Simulation summary

Compound & Space group & Method & Magnetization M [μB per atom] \\
\hline
orthorhombic AlGe$_2$AsO$_8$ & Immm & r²SCAN & 0.0 \\
tetragonal LiAgGa$_2$Se$_4$ & I$\bar{4}$ & r²SCAN & 0.0 \\
cubic Ba$_4$Bi$_3$SnO$_{12}$ & Im$\bar{3}$m & r²SCAN & 0.0 \\
Hg2ZnAs2 & P212121 & r2SCAN+rVV10 & 0.0 \\